Compound; Symmetry; System; Theory; Median MFP of heat-carrying phonons [nm]; Median speed of heat-carrying phonons [km/s]; Median phonon scattering time for heat-carrying modes [ps]
BaNi2V2O8; R-3; at 600 K; r2SCAN+U; 7.8; 2.6; 3.0
orthorhombic BaSrSi; Pnma, #62; at 300 K; DFT-r2SCAN; 18; 1.6; 11